Computed values

When Ta2Co3Ru [R-3m] is calculated with vdW-DF-C09 (remark: doubtful: it includes the strain energy of another functional's geometry), the energy of mixing from TaCo2 and TaRu2 in the Fd-3m structure is -1.080 meV/atom.

We ran r2SCAN+rVV10+SOC on S incorporated on the Te sublattice in trigonal PbGeTeO6 [P312] (on 1 of 6 sublattice sites) and found that its substitution energy is 1.38 eV.

When the (11-20) face of rhombohedral CdHg2Zn2S5 (cadmium mercury zinc sulfide) [R3m] (slab thickness = 6.0 Å) is calculated with DFT-HSE06, the electron affinity is 3.97 eV.

We ran r2SCAN+D4 on the (100) surface of Ag8Al [I4/mmm] (4.3 Å film) (remark: doubtful) and found that its density of states within about 0.2 eV of the Fermi level is 0.220 states/eV per atom.

We ran r2SCAN+rVV10 on the (11-20) face of hexagonal Ni2SnSb (nickel tin antimonide) [P-6m2] (slab thickness = 5.9 Å) and found that its calculated band gap is 0.00 eV.

When the (10-10) D019 Fe3Ge surface [P6_3/mmc] (slab thickness = 4.4 Å) is calculated with DFT-PBEsol, the net moment is 1.64 μB per atom.

We ran DFT-HSE06 on the (100) surface of Rb2CuAuCl2Br4 [I4/mmm] (3.7 Å film) and found that its calculated smallest direct gap is 1.479 eV.

We ran DFT-PBEsol on Mg2SeTe [R-3m] (remark: without LO-TO splitting) and found that its top optical phonon is 303 cm⁻¹.

We ran DFT-PBEsol on the (11-20) rhombohedral intermetallic RuCo2PtAl4 surface [R-3m] (slab thickness = 10.3 Å) and found that its surface energy is 2.11 J/m².

When the (110) surface of MgSnBi2 [I-42d] (7.1 Å film) is calculated with DFT-HSE06, the electron affinity is 4.24 eV.

When a (010)-oriented film of Ga3PAs2 (approximately 10 Å in thickness, {10-10}-oriented in the parent hexagonal frame, antimony in place of the outermost arsenic) is calculated with DFT-r2SCAN, the electron affinity is 3.82 eV.

We ran DFT-HSE06 on Cl incorporated on the O sublattice (site 1 of 2) in orthorhombic lanthanum cobaltite [Pnma] (4.17% Cl doping) and found that its net spin moment of the cell is 5 μB and its largest spin moment on one atom is 2.218 μB.

When Sn substituting for V in corundum V2O3 [R-3c] (1 in 16) is calculated with DFT-HSE06, the net spin moment of the cell is 31 μB and the largest spin moment on one atom is 1.758 μB.

We ran mBEEF on a (110)-oriented film of intermetallic TiRuRhZn (thickness ≈ 8 Å, Pd substituted for the outermost Rh) and found that its calculated band gap is 0.00 eV.

We ran MACE-MPA-0 (machine-learned potential) on Be at a substitutional site in tetragonal aluminum [I4/mmm] (on 1 of 36 sublattice sites) and found that its substitution energy is 0.73 eV.

We ran DFT-HSE06 on monoclinic OsSbTe [P2_1/c] (remark: doubtful: two programs disagree under PBEsol) and found that its energy of formation is -0.26 eV per atom.

When Rh8Al [I4/mmm] is calculated with DFT-PBEsol, the density of states within about 0.2 eV of the Fermi level is 1.439 states/eV per atom, the shear modulus (Hill average) is 128.4 GPa, the Young's modulus (Hill average) is 332.6 GPa, the elastic constant C11 is 467.4 GPa, the elastic constant C12 is 142.2 GPa and the elastic constant C13 is 202.0 GPa.

Measurements on undoped Na2In2SiS6 (monoclinic, Cc) find a band gap of 3.27 eV. We ran r2SCAN+rVV10 on Al incorporated on the Si sublattice in monoclinic Na2In2SiS6 [Cc] (on 1 of 4 sublattice sites) and found that its calculated widest gap near the Fermi level is 1.845 eV and its calculated gap between filled and empty levels is 0.913 eV.

We ran r2SCAN+SOC on Y incorporated on the Ca sublattice (6-fold site) in tetragonal intermetallic Ca3Cu2 [P4/mbm] (on 1 of 18 sublattice sites) (remark: doubtful: it includes the strain energy of another functional's geometry) and found that its substitution energy is -0.15 eV.

When CaMnF6 [R-3] is calculated with PBEsol+DMFT, the largest lasting moment of a d shell in the paramagnet is 2.951 μB and the largest instantaneous moment of a d shell is 3.102 μB.

When orthorhombic ordered Ga0.75Al0.25Sb [Amm2] is calculated with DFT-r2SCAN, the energy of formation is -0.23 eV per atom.

When Hf incorporated on the Sr sublattice (next to 4 In and 3 Sn) in monoclinic intermetallic Sr2InSn [P2_1/m] (on 1 of 16 sublattice sites) is calculated with DFT-HSE06, the density of states within about 0.4 eV of the Fermi level is 0.353 states/eV per atom.

We ran DFT-PBEsol on orthorhombic CaHOF [Pmn2_1] and found that its energy of formation is -2.70 eV per atom.

When the (100) tetragonal intermetallic Zn2In3 surface [P4/mbm] (slab thickness = 10.8 Å) is calculated with HISS (remark: doubtful), the density of states within about 0.2 eV of the Fermi level is 0.397 states/eV per atom.

We ran DFT-r2SCAN on the (11-20) trigonal KMnSbI6 surface [P312] (slab thickness = 7.6 Å) and found that its electron affinity is 3.96 eV.

When a (110)-oriented film of TiCo2Si (titanium cobalt silicide) (with a thickness of about 8 Å) is calculated with DFT-PBEsol (remark: doubtful), the largest spin moment on one atom is 0.130 μB.

When the (001) surface of SrRuPb2O6 [P21/c] (16.6 Å film) is calculated with DFT-r2SCAN, the net moment is 0.20 μB per atom.

When the (010) monoclinic intermetallic Ca3Au9Sn2 surface [C2/m] (slab thickness = 10.4 Å) is calculated with DFT-HSE06, the work function is 4.48 eV.

We ran TASK on the (10-10) face of rhombohedral AuAlS2 (gold aluminum sulfide) [R-3m] (slab thickness = 10.2 Å) and found that its ionization potential is 5.89 eV.

When Bi substituting for Se (3-fold site) in Ga2Se3 [I41md] (1 in 24) is calculated with DFT-r2SCAN, the lattice constant a is 7.135 Å, the lattice constant c is 11.26 Å, the mean distance from the doped site to its 3 nearest neighbours is 2.715 Å and the change in volume per atom is 1.744 %.

When Au incorporated on the Pd sublattice in Heusler TiPd2In (on 1 of 16 sublattice sites) is calculated with DFT-HSE06, the density of states within about 0.4 eV of the Fermi level is 0.575 states/eV per atom.

We ran DFT-HSE06 on monoclinic Cs2KRbTe6 (cesium potassium rubidium telluride) [Cm] and found that its energy of mixing from CsRbTe3 and CsKTe3 in the Cmc21 structure is 0.579 meV/atom.